Simulation summary

compound	symmetry	system	method	lowest zone-center optical phonon frequency (negative if imaginary) [cm^-1]
AuPd3	Pm-3m, #221	lattice parameters set to AuCu3 values	PW91	172.2
As2TiW	Imm2, #44	biaxially strained by +0.5% in the (010) plane	DFT-PBEsol	138.8
cubic Na3Sb	Fm-3m, #225	-	MACE-MPA-0 (machine-learned potential)	81.78
Li4OS	P-43m	-	PBEsol+D3(BJ)	-90.30
KI	-	sheet	MACE-MPA-0 (machine-learned potential)	25.20
δ-ZrH2	Fm-3m	-	PET-OMat-S (machine-learned potential)	1035
ordered In0.5Ga0.5S0.25Se0.75	P3m1, #156	-	PBE+D3(BJ)	19.83
H2ScV	Pmmm, #47	-	PET-MAD-S 1.6 (machine-learned potential)	199.4
Ni2Pd	I4/mmm, #139	-	EAM (force field)	133.1
GaN6Sc5	C2/m, #12	-	PET-OMat-S (machine-learned potential)	80.14
Pt2Si3	P6_3/mmc, #194	biaxially strained by +1.6% in the (0001) plane	PET-MAD-S 1.6 (machine-learned potential)	12.91
CdInS2Br	C2/m	-	DFT-PBE	36.47